Calculated properties

DD-PBE0 on HSE06 geometries predicts that Li on Ga's site next to interstitial Li in β-Ga2O3 (C2/m) (charge 0, spin 1/2, on the Ga site with 4 O at a mean 1.84 Å, about C1 symmetry, nucleus: Ga with 6 O at 1.93 to 2.06 Å, 2.0 Å from the atom with the most spin) (remark: a lower, rearranged state exists; the isotropic part lacks core polarization) has an A_iso(⁶⁹Ga) of -62.4 MHz and an anisotropic part (A∥ − a_iso)/2 of the ⁶⁹Ga hyperfine interaction of 0.36 MHz. HSE06-D3//r2SCAN+rVV10 gives HNMe2 adsorbed on hydroxylated MgO(111), with 13.1 bridging OH per nm² (non-dissociative adsorption, θ = 1.09 nm⁻²) (remark: not checked against measurements) an adsorbate binding energy E_b (more negative = stronger binding) of -0.50 eV. r2SCAN+rVV10 gives the band of the symmetric Mo-O stretch of OH bonded to three Mo (one mode per cell) at the reacting site after the step H2O → OH* + H* (H2O dissociates at a bond to H) on Mo(110)-(2×1)-O with O in threefold hollows at half-monolayer coverage (cell covering 1.1 square nanometres) (remark: such values missed their lab check in r2SCAN+rVV10; the product may have lower forms) a harmonic frequency of 497 cm-1 and a ν̃_harm with H replaced by ²H of 494 cm-1. RPBE//rev-vdW-DF2 predicts that SiCl₂F* → SiCl₂* + F* on Co/Si-terminated CoSi₂(110) has a reaction barrier measured from the adsorbed reactant of 0.43 eV. HSE06 ΔSCF on r2SCAN+rVV10 geometries predicts that an N atom (in C8H24N4Ta; bonded to 2 C and Ta, and to Zn of the surface) of the adsorbed product of the step O-H* + Ta(NMe2)5 → O-Ta(NMe2)4* + HNMe2 on hydroxylated (0001) surface of wurtzite ZnO with 5.6 bridging OH groups per nm² (adsorbate coverage of 0.92 per nm²) (remark: not checked against measurements; the slab has an unscreened polarization field; the product may have lower forms) has a core-level N 1s binding-energy shift relative to N bonded to 2 C and Ta in gaseous Ta(NMe2)5, a mean over 5 such atoms of -2.02 eV. transition-state theory on r2SCAN+rVV10 gives the reaction C2H5* + H* → C2H6(g) (recombinative desorption) at two top atoms that face each other across a trough (In-C2H5 and Sb-H) on otherwise clean InSb(110) (1.80 nm² cell) (remark: this method missed its lab check on barriers) a log10 of the rate coefficient for crossing the barrier, in s⁻¹, at 300 °C of 5.8, a log10 of the rate coefficient for crossing the barrier, in s⁻¹, at 400 °C of 6.8 and a log10 of the rate coefficient for crossing the barrier, in s⁻¹, at 500 °C of 7.5. r2SCAN+rVV10 predicts that the 6-cation-layer free-standing (10-10) slab of hexagonal wurtzite ZnO (P63mc) ((2×1) slab cell, clean, 1 In-for-Zn and 1 N-for-O substitutions per 34 Å² surface unit cell, dopants in the subsurface cation layer (second from the surface)) (remark: this method missed its lab check) has an energy change on moving In from the film's middle to the site, negative if favorable of -0.115 eV per In. rev-vdW-DF2 gives a MoS₂(bottom)/WS₂(middle)/MoS₂(top) trilayer in AbA CaC AbA registry (stacking notation starts at the bottom, capitals mark anions, common in-plane lattice imposed on the layers) (remark: not checked against measurements; this method probably binds layers somewhat too strongly) a binding energy per interface between layers of 22.51 meV Å⁻². r2SCAN+rVV10 gives 2H-MoTe₂:Si (P63/mmc, [Si] = 5.4×10²⁰ cm⁻³, 2.08% of Te sites) (bulk layered crystal, periodic neutral dopants, undoped r2SCAN+rVV10 lattice, site symmetry 3m) (remark: not checked against measurements) an avg. NN bond length at the Si atom of 2.498 Å, a minimum nearest-neighbor bond length d_min of Si of 2.442 Å, a longest first-neighbour distance around the silicon atom of 2.668 Å, a displacement of the Si atom from its ideal lattice site of 0.82 Å and a mean bond distance between the atom to be replaced and its first neighbours in the perfect host crystal of 2.722 Å. rev-vdW-DF2//r2SCAN+rVV10 predicts that the etch step (*N)2(*NH)SiCl + HF(g) → (*N)(*NH)SiClF + *NH (HF breaking the Si-N back bond (to *N)) on β-Si₃N₄(0001) with 6.0 × 10¹⁴ Cl/cm² and 6.0 × 10¹⁴ NH/cm² (computational cell spanning 1.50 nm² in the surface plane) (remark: not checked against measurements) has an adsorption energy E_ads before reaction (negative = exothermic) of -0.16 eV, a product energy relative to the separated reactants of 0.13 eV and a reaction energy from separated reactants to product at the most favorable site found of 0.03 eV. RPBE on r2SCAN geometries gives dissolved Bi in NbN (P-6m2) (rich limits set by the pure elements or spontaneous vacancies, ignoring other compounds) (remark: the same calculation in r2SCAN missed its lab check; this route is in doubt) a Q (V_N mechanism, equilibrium, Nb-rich, from the most stable site) of 8.33 eV and a N-rich equilibrium activation enthalpy of diffusion via V_N, with its most stable site as the zero of energy of 14.06 eV. HSE06-D3(BJ)//r2SCAN+rVV10 predicts that the reaction O-H* + (O)2BCl* → (O)3B* + HCl (later ligand exchange; following O-H* + BCl3 → O-BCl2* + HCl and then O-H* + O-BCl2* → (O)2BCl* + HCl; the grafted B is bonded to two O and one OH of the surface) on α-Al₂O₃(0001), hydroxylated, 15.3 bridging OH groups/nm² (cell cross-section 1.37 nm² parallel to the surface) (remark: r2SCAN+rVV10 missed its lab check on barriers) has an E_a of 0.23 eV, an E_a,rev (from adsorbed products) of 0.35 eV and an E_a,overall incl. desorption (largest energy increase from any state to a later one) of 0.55 eV. HSE06 predicts that the V_Ge-Hᵢ associate in diamond-cubic Ge (Fd-3m, cubic) (at the measured lattice, charge 0, spin 1/2, about Cs symmetry, nucleus: Ge with 4 Ge at 2.45 to 2.48 Å, 2.48 Å from the atom with the most spin, mean of 2 alike) (remark: probably depends on the cell's size; sensitive to the k-mesh) has a net unpaired spin inside the atomic Voronoi polyhedron of 0.045 electrons, a spin-up minus spin-down s occupation in the atom's PAW sphere of 0.002 electrons, a site-projected net spin of p character (PAW sphere) of 0.019 electrons and a d-orbital spin population in the atom's PAW sphere of 0.003 electrons. r2SCAN+rVV10 predicts that a slab model of the orthorhombic Pca21 Hf₀.₅Zr₀.₅O₂ (100) surface (free-standing, 6 cation layers) (polar axis along c, Hf and Zr occupying alternate planes, 1×2 surface supercell, bare, 1 Ca dopant(s) on Hf sites + 1 O vacancy per 51 Å², dopants in the central layers of the film) (remark: not checked against measurements; the doped film is only metastable; includes a rearrangement of a face; its sign can depend on which middle layer the dopants took) has a vacuum-level shift on doping at the face where the level was initially higher minus that at the face where it was initially lower of -0.22 eV. rev-vdW-DF2 gives the band of the rock of CH3 bonded to Al and Hf (mixed with the rock of CH3 bonded to Al; 2 modes per cell) at the reacting site after the step O-H* + AlMe3 → O-AlMe2* + CH4 on hydroxylated monoclinic HfO2(-111), with 2.3 terminal OH and 2.3 bridging OH per nm² (1.3 nm² cell) (remark: not checked against measurements; the product may have lower forms) a per-cell infrared absorption intensity for light polarized normal to the surface of 2.3 km/mol. transition-state theory on r2SCAN+rVV10 gives the reaction Si-O + H2S → Si-SH + H-O of one molecule with one Si-O bond in H-free a-SiO_xC_y with 9 at.% C (cell composition Si₄₂C₁₀O₆₄) (for one representative 1.63 Å Si–O bond, attacked Si coordinated by 4 O, leaving O by 2 Si, Si–O–Si angle 134°) (remark: not checked against measurements; the glass is a bond-switching model; no tunnelling or back reaction) a log10 of the attempt frequency in s⁻¹ at 900 °C, including the zero-point energy factor of 10.6. HSE06 gives Al on Ga's site with added F near the interface of amorphous SiO2 on amorphous InGaZnO4 (model 2) (6.4 Å into the amorphous InGaZnO4 from interface 1) (remark: one site in one model; the passivant doesn't stay bonded at the defect; includes a wider rearrangement of the stack; this method missed its lab check) an E_t − E_v (+1/-1), a-InGaZnO₄ of 1.35 eV. harmonic transition-state theory on RPBE//rev-vdW-DF2 predicts that splitting of chemisorbed MoOI into adsorbed MoO and an iodine adatom on Si-terminated Mo₅Si₃(110) has a log10 of the forward rate constant in s⁻¹ at 200 °C of 0.5, a log10 of the forward rate constant in s⁻¹ at 300 °C of 2.7, a log10 of the forward rate constant in s⁻¹ at 400 °C of 4.3 and a lg(k_rev/s⁻¹) at 300 °C, site-normalised, unit coverages of 1.7. r2SCAN on r2SCAN+rVV10 geometries gives a surface N atom (bonded to 3 H and Al; donating an H bond to N, donating an H bond to O; 0.1 Å above the adsorbate-free surface's top heavy atom) beside reacted acetic acid (split into C2H3O2 (with no bond to the surface) and H (on N)) on (10-10) surface of AlN with one NH₂ group bound to each outermost aluminum atom and one hydrogen atom to each outermost nitrogen atom (adsorbate coverage of 1.08 per nm²) (remark: other products may be lower) a ground-state Bader charge of N of -1.53 e and a Bader charge of N with the core hole (hole charge included) of -1.43 e. DD-PBE0 on HSE06 geometries gives Cl on O's site next to N on O's site in monoclinic ZrO2 (P21/c) (charge +1, spin 1/2, on the O site with 3 Zr at a mean 2.09 Å and the O site with 3 Zr at a mean 2.09 Å, about C1 symmetry, nucleus: Cl with 3 Zr at 2.42 to 2.63 Å and 3 O at 2.65 to 2.71 Å, part of the defect, 2.8 Å from the atom with the most spin) (remark: this charge is never the stable one; the isotropic part lacks core polarization) an isotropic hyperfine parameter A_iso of chlorine-35 of -0.19 MHz and an anisotropic HFCC b for ³⁵Cl (A∥ = a_iso + 2b) of 0.63 MHz. RPBE on r2SCAN geometries predicts that Au migration by the vacancy mechanism in IrSi (Pnma) (on Ir's site, paired with a vacancy of Ir, axes b < a < c) (remark: the same calculation in r2SCAN missed its lab check; an upper bound) has an activation energy for diffusion with a frozen-in vacancy concentration of 2.80 eV. HISS gives a Ga dangling bond (backed by two As and one O) with Mg in place of the Ga near the interface of Al2O3 on cation-terminated In0.5Ga0.5As(001) (In₀.₅Ga₀.₅As side of interface 2 with Al₂O₃ (lower In₀.₅Ga₀.₅As(001) face, cation-terminated), distance 0.3 Å) (remark: one site in one model; the defect moves or rebonds away from this site; a hybrid's energy for a metal is a doubtful reference; not checked against measurements) a passivation reaction energy (negative if exothermic) exchanging atoms with hcp Mg and α-Ga (Fermi level at mid-gap of In0.5Ga0.5As) of -1.50 eV. CCSD(T)//ωB97X-D3(BJ) gives the gas-phase dissociative electron attachment e⁻ + PMe2(SiMe3) → PMe2⁻ + SiMe3 (remark: not checked against measurements) a thermochemical threshold E_th(0 K) of 2.46 eV. r2SCAN ΔSCF predicts that a Ga atom (neighbours O at 1.82, 1.87, 1.95, 2.12 and 2.19 Å; nearest metal In at 3.06 Å) in amorphous In-Ga oxide (In:Ga = 2:1) (defect-free, quenched sample 3) (remark: not checked against measurements; a learned potential made the glass) has a Ga 2p core-level shift (CLS) from the mean Ga binding energy in the pristine film of -0.04 eV. LDA on r2SCAN+rVV10 geometries predicts that an unsupported (001) slab of rutile TiO₂ (space group P42/mnm) containing 10 cation layers (2×2 slab model with a 84 Å² cross section, 8 HF added to each of its two faces) (remark: not checked against measurements; sensitive to the arrangement of H) has a size of the vacuum-level shift from one face to the other of 0.03 eV. r²SCAN gives an α-In₂Se₃-structured AlGaS₂Se monolayer ordered S-Al-Se-Ga-S from its bottom face (polar AbBaC arrangement at its own equilibrium lattice, where the polar form has its tetrahedrally coordinated metal below) (remark: not checked against measurements) an energy relative to the polar phase of -15.86 meV per 5-atom cell. DD-RSH-CAM predicts that a Hf_Si center in orthorhombic Si₂CN₄ (Aea2, orthorhombic) (remark: this charge state isn't settled) has a d_NN(Hf–N) at q = -3 of 1.98 Å and a displacement of Hf from the lattice site in charge state -3 of 0.61 Å. r²SCAN gives polar orthorhombic (Pca21) HfO2 with Y on 6.25% of the cation sites and compensating vacancies on 1.56% of the O sites ((111) film at 0% biaxial strain, one quasi-random Hf30Y2O63 cell, lowest unconstrained path found for polarization reversal in 32 formula units) (remark: not checked against measurements) a polarization switching barrier of 44.2 meV per formula unit. r2SCAN ΔSCF predicts that the Sr_La-V_O associate in A-type La₂O₃ (charge +1, on the O site with 4 La at 2.37 to 2.45 Å, atom: Sr with 6 O at 2.44 to 2.68 Å, part of the defect) (remark: such values missed their lab check, which had only other elements) has a Sr 3d BE shift referenced to the strontium-on-lanthanum defect with charge -1 of 0.21 eV, an initial-state term of ΔE_B(Sr 3d) (reference: Sr on the La site, defect charge -1) of 0.22 eV and a final-state relaxation contribution to the Sr 3d BE shift (reference: Sr on the La sublattice at charge -1) of -0.01 eV. PBEsol on r2SCAN+rVV10 geometries predicts that FE Hf₀.₅Zr₀.₅O₂(111) (Pca2_1) between (111)-oriented iridium plates with no voltage across them (6 cation planes thick, ordered alloy, fcc Ir strained to fit the film, abrupt single-domain model, polarization counted from cubic fluorite, with 1/2 O added for each outermost cation at its top interface, polarized toward the top interface) (remark: not checked against measurements) has an n-type Schottky barrier shift at the top interface with respect to the stoichiometric case of 0.31 eV. r2SCAN on r2SCAN+rVV10 geometries predicts that an O atom (bonded to 3 W of the surface) of reacted SOCl2 (split into S (on W), O (on W) and 2 × Cl (on W)) on bare W(110) surface (adsorbate coverage of 0.88 per nm²) (remark: other products may be lower) has a ground-state Bader charge of O of -1.15 e, a Bader charge of O with the core hole (hole charge included) of -0.78 e and an extra electrons in the adsorbate's Bader volumes with the core hole relative to the ground state (overestimate of charge transfer) of 0.65. r²SCAN gives a V_O center in rhombohedral LaAlO₃ (M_tot = 0 μ_B at q = +2, M_tot = 1 μ_B at q = +1) a generalized coordinate change ΔQ, charge states +2/+1 of 2.67 amu^½ Å and a largest atom displacement on changing charge state, +2/+1 of 0.13 Å.